Computed values

According to r2SCAN+rVV10, PdK3Cl5 (space group P4/mbm) has an average Bader volume per K atom of 20.8 Å³, an average Bader volume per Pd atom of 22.1 Å³ and an average Bader volume per Cl atom of 31.6 Å³.
At the r²SCAN level, CuCa5 (space group C2/m) shows an average Bader volume per Ca atom of 28.4 Å³ and an average Bader volume per Cu atom of 59.8 Å³.
According to r²SCAN, HfYF7 (space group P21) has an average Bader volume per Y atom of 11.8 Å³, an average Bader volume per Hf atom of 9.8 Å³ and an average Bader volume per F atom of 15.6 Å³.
At the r2SCAN+U level, SrCa7Mn8O21 (space group P1) shows an average Bader volume per Sr atom of 15.6 Å³, an average Bader volume per Ca atom of 11.7 Å³, an average Bader volume per Mn atom of 8.7 Å³ and an average Bader volume per O atom of 12.9 Å³.
According to r2SCAN+U, NpCdRa2O6 (space group Fm-3m) has an average Bader volume per Ra atom of 26.6 Å³, an average Bader volume per Cd atom of 13.7 Å³, an average Bader volume per Np atom of 13.4 Å³ and an average Bader volume per O atom of 14.0 Å³.
At the r²SCAN level, OsReTi2 (space group Fm-3m) shows an average Bader volume per Ti atom of 8.8 Å³, an average Bader volume per Re atom of 20.2 Å³ and an average Bader volume per Os atom of 21.3 Å³.
According to r²SCAN, HfNi5Si (space group P4/mmm) has an average Bader volume per Hf atom of 12.0 Å³, an average Bader volume per Ni atom of 12.8 Å³ and an average Bader volume per Si atom of 10.8 Å³.
At the r²SCAN level, Rh2La3Si3 (space group Cmcm) shows an average Bader volume per La atom of 23.3 Å³, an average Bader volume per Rh atom of 21.9 Å³ and an average Bader volume per Si atom of 21.8 Å³.